## Cd3SeTe3Zn (Cm, #8)
HSE results
calculated electronic band gap: 1.67 eV

## NiPtBi2O8 (P2/m), Sn substituting for Bi, 1 in 4
r²SCAN results
energy of substitution: -2.06 eV

## BiGeTe3 (P-31m, #162), two-dimensional structure, thickness of 4 layers
LDA results
ionization energy: 5.16 eV

## C2NZr6, thin (101)-oriented layer, approximately 10 Å in thickness, {301}-oriented in the parent tetragonal frame, silicon in place of the outermost carbon
HSE12s results
remark: doubtful: this k-mesh is coarse for a metal
work function Φ: 4.81 eV

## ZrB12 (zirconium dodecaboride) (Fm-3m, #225), (001) slab, d_slab = 7.4 Å
r2SCAN+SOC results
surface energy: 4.03 J/m2

## (100)-oriented FeTa6V surface (I4/mmm, #139), d_slab = 4.5 Å
GAM results
remark: doubtful: it includes the strain energy of another functional's geometry
surface energy: 3.06 J/m2

## F6MoSr (Fm-3m, #225)
GGA-PBEsol results
remark: without LO-TO splitting
highest Γ-point phonon frequency: 633 1/cm

## (11-20)-oriented NiO6SrTe surface (P312, #149), d_slab = 10.0 Å
SCAN+rVV10 results
remark: doubtful: it includes the strain energy of another functional's geometry
surface energy: 1.63 J/m2

## (11-20)-oriented Cd2SSe2Zn surface (P3m1, #156), d_slab = 6.2 Å
r2SCAN+D4 results
surface energy: 0.51 J/m2

## C3In2N3Zr8 (P-3m1, #164), neutral C vacancy (site 1 of 2), 48-atom host supercell, chemical potentials taken from the elemental phases
GGA-PBEsol results
ΔE_f: 1.77 eV

## F12In4MoNa2W (I4/mmm, #139)
r²SCAN results
remark: doubtful: a missing or small moment may come from starting with too little spin, or none
formation energy per atom: -2.20 eV atom⁻¹

## (110)-oriented AlNb3Ru4 surface (P4/mmm, #123), d_slab = 6.5 Å
r2SCAN+SOC results
density of states N(E) averaged over approximately E_F ± 0.2 eV: 0.640 states/eV per atom